First-principles data

formula & symmetry & system & functional & remark & result \\
\hline
4-layer stack of BN in Ab Bc Ab Ba stacking & - & sites lettered from the bottom, anions in capitals & LDA & not checked against measurements & ⟨φ⟩_2 − ⟨φ⟩_1 (layer averages of the electrostatic potential at the atoms, numbered from the lowest layer) 157.3 mV; ⟨φ⟩_3 − ⟨φ⟩_2 (layer averages of the electrostatic potential at the atoms, numbered from the lowest layer) -139.4 mV; ⟨φ⟩_4 − ⟨φ⟩_3 (layer averages of the electrostatic potential at the atoms, numbered from the lowest layer) -19.6 mV \\
(100) silicon substrate, originally bare with buckled dimers in a p(2×2) pattern, that has taken up 3.4 × 10¹⁴ HF/cm² & - & recoil ejection of SiF from the surface, kick along the outward normal to the group SiF as a whole, which has 3 Si-Si bonds to the surface and whose Si lies 1.51 Å below the highest atom, 1.18 nm² cell at 0 K & r2SCAN & this method missed its lab check on differences between elements' cohesive energies & energy cost of removing a neutral SiF group with both fragment and surface held rigid 6.39 eV \\
interstitial H in amorphous In-Ga-Zn oxide (In:Ga:Zn = 1:1:4) & - & charge +1, as a hydroxyl whose O is bonded to Zn at 1.97 Å, Zn at 2.09 Å, In at 2.18 Å, with the next O 1.47 Å from H & r2SCAN & a learned potential made the glass; this method's wavenumbers just missed their lab check & O-H stretching frequency in the harmonic approximation 2374 cm⁻¹; length of the O–H bond 1.035 Å; QTAIM charge of H 0.63 e \\
the reaction MoCp(CO)2* → MoCp(CO)* + CO* on Mo(321) & - & - & r2SCAN+rVV10//rev-vdW-DF2 & this method puts whole depositions too far uphill & reaction energy relative to isolated adsorbed species, without coadsorbate interactions -0.35 eV \\
amorphous InGaZnO4 of low density (5.24 g/cm³) & - & In atom (neighbours O at 2.08, 2.10, 2.21, 2.23, 2.29 and 2.63 Å; nearest metal Zn at 2.89 Å), defect-free, quenched sample 1 & LAK ΔSCF on r2SCAN geometries & not checked against measurements; a learned potential made the glass & In 3d chemical shift in binding energy, referenced to the average of all In sites in the defect-free film 0.48 eV \\
Rh on Mo's site in free-standing monolayer 2H-MoS2 & - & - & rev-vdW-DF2 & - & stable charge state at midgap Fermi level 0.00 e \\
CH2C adsorbed on Si-terminated hexagonal MoSi2(10-11) & - & - & RPBE//rev-vdW-DF2 & the same calculation in rev-vdW-DF2 missed its lab check & ΔE$_{form}$ (ref. CH$_4$(g) and H$_2$(g)) 2.62 eV \\
pyridine adsorbed on α-cristobalite SiO2(101) with 4.9 Si-CH3 per nm² & - & coverage 0.61 per nm², intact & RPA+rSE@PBEsol//r2SCAN+rVV10 & not checked against measurements & electronic adsorption energy ΔE$_{ads}$, exothermic negative -0.33 eV \\
rutile germanium dioxide & - & Ga atom occupying a Ge lattice site, charge -1, no free-carrier scattering, averaged over directions & r2SCAN + T-matrix and Boltzmann transport & this method missed its lab check on dopants that give free carriers; the defect's scattering is probably a little low & κ$_{ph}$ (T = 300 K, n$_{def}$ = 1 × 10¹⁷ cm⁻³) 53.5 W/(m K); lattice thermal conductivity κ$_L$ (300 K, 1e18 defects/cm³) 53.5 W/(m K); phononic thermal conductivity at room temperature with 1 × 10¹⁹ defects per cubic centimetre 53.3 W/(m K); κ$_{ph}$ (T = 300 K, N$_{def}$ = 1 × 10²⁰ cm⁻³) 51.5 W/(m K); lattice thermal conductivity at room temperature for a defect concentration of 1 × 10²¹ cm⁻³ 41.6 W/(m K) \\
the gas-phase ion-pair formation e⁻ + InCl2(NMe3) → InCl2⁻ + NMe3⁺ + e⁻ & - & - & ωB97M-V//ωB97X-D3(BJ) & not checked against measurements & 0 K thermochemical threshold energy 5.57 eV \\
GaN (P63mc) with Zn on 6.25% of the Ga sites (2.7×10²¹ cm⁻³) & - & periodic array of neutral dopants, at the undoped r2SCAN lattice, no spin-orbit coupling & LAK on r2SCAN geometries & the same calculation in HSE06 missed its lab check & calculated carrier-induced bandgap shift at matched hole density (undoped host, uniform neutralising background) 0.060 eV; absorption-edge upshift ΔE (undoped host + jellium, same hole concentration p) 0.537 eV; hole optical mass in the jellium-doped pure host at equal carrier density 1.47 m0; bare plasma frequency ω$_p$ of the pristine host at equal hole density in a uniform neutralising background 1.61 eV \\
the aqueous reaction H2O + SiCl(OH)(OSiH3)2 → HCl + Si(OH)2(OSiH3)2 & - & undissociated molecules at 1 mol/L in pure water, no explicit solvent & PBE0-D3(BJ)/SMD//B3LYP-D4 & checked against only a few measurements & G(products) − G(reactants) at 25 °C -7.9 kJ/mol \\
a-InGaZnO (In:Ga:Zn = 1:3:6) & - & O atom (bonded to 1 Ga and 2 Zn; 3.01 Å from the defect) at an O vacancy (charge +2; the missing O was bonded to 1 Ga and 3 Zn; nearest metals Ga at 2.1 Å, Zn at 2.4 Å, Zn at 2.4 Å, Zn at 2.6 Å and Zn at 2.9 Å) & r2SCAN & not checked against measurements; a learned potential made the glass; includes a lasting rearrangement of the glass; without the cell's charged background, about 0.2 eV higher per unit of positive charge; with the core hole its sign may differ & initial-state ΔBE(O 1s) vs. the O mean in the defect-free film 0.08 eV; initial-state ΔBE(O 1s) vs. the same atom without the defect 0.15 eV \\
aqueous conversion of [Zn(HO2)3(H2O)2]⁻ (trigonal bipyramidal, singlet, ligand bound by 3 O, protonated at O ×3) to [Zn(HO2)(H2O2)2(OH)2]⁻ (trigonal bipyramidal, singlet, ligand bound by 1 O and 2 OH, protonated at O ×3 and coordinated O ×2) & - & balanced by liquid water; ligand, in any protonation state: peroxide & ωB97M-V/SMD//B3LYP-D4 with no outer waters & not checked against measurements & standard Gibbs energy change (ΔG°, 25 °C) -3.3 kJ/mol \\
Ga$_2$O$_3$ with an amorphous structure & - & Ga atom (bonded to 5 O; 2.77 Å from the defect) at interstitial H (charge -1; as a hydroxyl; nearest metals Ga at 2.4 Å, Ga at 2.6 Å, Ga at 2.7 Å, Ga at 2.8 Å and Ga at 2.9 Å) & LAK on r2SCAN geometries & such values missed their lab check; a learned potential made the glass; metals trap two of the electrons, and in HSE06 such forms are almost never as stable as charge +1; includes a lasting rearrangement of the glass & ⁷¹Ga quadrupole coupling constant (C_Q) 13.4 MHz \\
monoclinic P21/c Hf$_{0.5}$Zr$_{0.5}$O$_2$ co-doped with Y (9.38%) and P (9.38%) on the cation sublattice & - & stress-free, one quasi-random Hf13Zr13Y3P3O64 cell & PBEsol & a more distorted form of the stress-free monoclinic phase is lower & ⟨ε^S⟩, static relative permittivity 19.2; lowest principal static dielectric constant at constant strain 17.2; intermediate principal clamped static permittivity ε^S 18.2; highest principal static relative permittivity at constant strain 22.1 \\
a-InGaZnO (In:Ga:Zn = 2:1:2) & - & O atom (bonded to 1 In, 1 Ga and 2 Zn; 3.54 Å from the defect) at interstitial H (charge -1; as H on metal; nearest metals Zn at 1.8 Å, In at 1.9 Å, Zn at 2.4 Å, In at 3.3 Å and Zn at 3.4 Å) & HSE06 on r2SCAN geometries & such values missed their lab check; a learned potential made the glass; usually not the lowest form at this charge & ¹⁷O quadrupolar coupling constant C_Q -2.11 MHz \\
adsorbed CH$_3$NHC on W(110) & - & - & rev-vdW-DF2 & - & net Bader charge of the adsorbate -0.87 e; ΔΦ$_{ads}$ at an area of 1.14 nm² per adsorbate -0.71 eV; largest harmonic frequency of the adsorbed species 3355 cm⁻¹ \\
adsorbed N$_2$H$_4$ on a hydroxylated rutile SnO$_2$(110) slab with 4.7 terminal OH and 4.7 bridging OH per square nanometre & - & coverage 0.78 per nm², intact & r2SCAN+rVV10 & - & shortest H-bond distance r(H···N), surface O-H donor 1.66 Å; largest N-N bond length change upon adsorption 0.008 Å; maximum change in N–H bond length upon adsorption 0.006 Å \\
the gas-phase dissociative electron attachment e⁻ + MnOCl → MnO⁻ + Cl & - & - & PBE0-D3(BJ)//ωB97X-D3(BJ) & not checked against measurements & 0 K thermochemical threshold energy 2.55 eV \\
bare TiN(100) surface & - & O atom (bonded to C, and to Ti of the surface) of intact adsorbed HCOOH, coverage 0.86 per nm² & RPBE ΔSCF on r2SCAN+rVV10 geometries & its lab check passed, but had no case like this; at best metastable, as a reacted form is lower & oxygen 1s electron binding energy below the Fermi level after calibration against a single experimental peak 532.47 eV \\
clean NiSi(010) (Pnma setting, b the shortest axis) & - & intact adsorbed HNMe2, coverage 0.89 per nm² & r2SCAN on r2SCAN+rVV10 geometries & the thin slab distorts; the surface is metastable, as it has a lower form & work function with the adsorbate present 3.71 eV \\
an isolated pair of neutral Li and Cr atoms & - & lowest electronic state found, classical scattering by the repulsive part of the potential, by centre-of-mass energy & scalar-relativistic CCSD(T) & not checked against measurements; less sure, as one determinant describes the pair poorly & diffusion cross section at 100 eV 1.54 Å²; diffusion cross section at 300 eV 0.741 Å²; diffusion cross section at 1000 eV 0.297 Å²; diffusion cross section at 3000 eV 0.109 Å² \\
ordered Hf$_{0.5}$Zr$_{0.5}$O$_2$ & Pc & complex of the Hf vacancy and a W atom occupying a Hf lattice site, polar orthorhombic phase, Hf and Zr in alternate (001) planes, charge -2 & r2SCAN & such values missed their lab check & O 1s XPS binding energy shift from the pristine host (initial-state approximation, one atom 4.2 Å away from the defect center) -0.82 eV \\